Simulation summary

When Sb2Se3 (Pnma) is measured, the electron affinity is 4.15 eV. Calculations on the (010) surface of Sb2Se3 (P21/m) (6.0 Å film) with r²SCAN yield an electron affinity of 4.78 eV.

With PBEsol+DMFT, we obtain for NV2Zn (#194) a calculated VBM–CBM gap of 0.00 eV.

With HSE, we obtain for Co2Cu5 (C2/m) a calculated VBM–CBM gap of 0.00 eV.

Calculations on a neutral tin vacancy defect in Ag2SbSn (#11) (supercell of 32 atoms) with r²SCAN yield a N(E) within ~0.4 eV of EF of 0.353 states/eV per atom.